| Crystal | Symmetry | Case | Method | Result |
|---|---|---|---|---|
| rocksalt ZnO(001) surface | - | slab thickness = 12.8 Å | PET-OMat-S (machine-learned potential) | surface energy σ 0.56 J/m2 |
| CSi3(11-20) surface | R3m | slab thickness = 5.0 Å | PBE | DOS within ~0.2 eV of EF 0.360 states/eV per atom |